Simulation summary

According to r²SCAN+rVV10, Sn$_2$GeI$_6$ (P$\bar{3}$1m, #162) has a theoretical band gap of 2.00 eV.

According to r²SCAN+rVV10, C11H19NO6 (P21) has a volume of 8.3 Å³/atom.

At the r2SCAN level, Pt$_3$Fr$_2$O$_8$ (C2/m, #12) shows a net magnetic moment of 0.00 μB/atom.

According to r²SCAN+U, K2VBr2F4 (Fmmm) has a net magnetic moment of 0.11 μB/atom.

According to r²SCAN+rVV10, C15H12O7 (P-1) has a hole mass (at 5° from [110]) of 25 m_e and a hole mass (at 3° from [1−10]) of 42 m_e.

At the r2SCAN level, ZnAu$_6$Ca$_5$ (Immm, #71) shows an interband ε2 (0.5 eV) of 89, an interband ε2 (0.75 eV) of 41, an interband ε2 (1 eV) of 24, an interband ε2 (1.25 eV) of 20, an interband ε2 (1.5 eV) of 13 and an interband ε2 (2 eV) of 11.

At the GW (G0W0@HSE06) level, delafossite CeKS$_2$ shows a theoretical least direct gap of 2.09 eV, a distance between the two spins' valence tops of 2.20 eV, a distance between the two spins' conduction bottoms of 0.13 eV, a quasiparticle weight at valence top of 0.70 and a quasiparticle weight at conduction bottom of 0.81.

According to r2SCAN, In$_2$FeSc$_6$ (P$\bar{6}$2m, #189) has an interband ε2 (3 eV) of 11 and an interband ε2 (5 eV) of 5.5.

According to r2SCAN, Rh2InSn (I4/mmm) has an interband ε2 (0.5 eV) of 20, an interband ε2 (0.75 eV) of 33, an interband ε2 (1 eV) of 21, an interband ε2 (1.25 eV) of 15, an interband ε2 (1.5 eV) of 12 and an interband ε2 (2 eV) of 16.

According to r2SCAN, TlRbCsF$_3$ (P2$_1$/m, #11) has a volume of 24.7 Å³/atom.

According to r2SCAN, Ca2PtZn3Ga4 (P-4m2) has a permittivity at 633 nm (ε1) of -16 and a permittivity at 633 nm (ε2) of 15.

At the r2SCAN level, MnCu$_6$La$_4$S$_{10}$ (P$\bar{1}$, #2) shows a largest spin moment within a sphere of 4.34 μB.

At the r2SCAN level, RbHf$_2$P$_3$O$_{12}$ (R$\bar{3}$c, #167) shows a theoretical least direct gap of 5.86 eV and a theoretical band gap with spin-orbit coupling of 5.80 eV.

According to r²SCAN shifted to the HSE06 gap, RuCuCa$_2$O$_6$ (C2, #5) has a theoretical onset above band gap of 0.51 eV, an onset of direct absorption at 10 per μm of 1.55 eV, a direct absorption at 589 nm of 55 per μm and an efficiency of an ideal solar cell 0.5 μm thick by direct absorption of 18.9 %.

According to r2SCAN, CaLaNi2Al4 (Amm2) has a resistivity times mean free path along worst axis of 19.9 ×10⁻¹⁶ Ω m².

According to r²SCAN+rVV10, Ni$_2$SbTe$_2$ (P6$_3$/mmc, #194) has an electrons per atom (filled shells, Te 5s) of 1.9, a band centre from the Fermi level (filled shells, Te 5s) of -11.60 eV, an electrons per atom (filled shells, Te 5p) of 4.2 and a band centre from the Fermi level (filled shells, Te 5p) of -3.37 eV.

According to r2SCAN, Au$_3$CuLa (Cmcm, #63) has an electrons per atom (filled shells, La 5d) of 2.1, a band centre from the Fermi level (filled shells, La 5d) of -3.06 eV, an electrons per atom (filled shells, La 4f) of 0.2, a band centre from the Fermi level (filled shells, La 4f) of -2.50 eV, an electrons per atom (filled shells, Cu 3d) of 9.8 and a band centre from the Fermi level (filled shells, Cu 3d) of -2.64 eV.

At the r2SCAN level, Mn$_3$CaN$_3$ (P2$_1$/m, #11) shows a states at the Fermi level per eV per atom of its element (Ca 3d) of 0.053, a states at the Fermi level per eV per atom of its element (Mn 3d) of 0.34 and a states at the Fermi level per eV per atom of its element (N 2p) of 0.17.

According to r²SCAN+U, CrO$_5$P (Pnma, #62) has a volume of 12.0 Å³/atom.

According to r²SCAN+rVV10, FrYbSe2 (R-3m) has a states at Fermi level with spin-orbit coupling of 0.79 per eV per atom.

At the r2SCAN level, Fe$_8$Mo$_3$Ta (P3m1, #156) shows a bulk modulus of 204 GPa.

According to r2SCAN, GaVNbC (P$\bar{3}$m1, #164) has a unscreened plasma energy of free electrons of 3.84 eV, a least unscreened plasma energy over polarisations of 2.19 eV, a lowest plasmon of 18.47 eV, a sunlight absorbed by an opaque piece of 47 %, a daylight through a 10 nm film of 22 % and a width of hyperbolic range of 0.00 eV.

According to r2SCAN, TaFeSi (Cmcm) has a states at the Fermi level of 0.46 per eV per atom.

At the r2SCAN level, Y2ScPt2 (P4/mbm) shows a width of hyperbolic range of 0.00 eV and a mean interband ε2 from 800 to 2500 nm of 45.